Computed values

FeMnO6Sr4 (space group Cc) | PBE+U | largest spin moment on one atom 4.410 μB
C2NbSi (space group P63mc), at 4 GPa | rVV10 | density of states at the Fermi level 0.462 states/eV per atom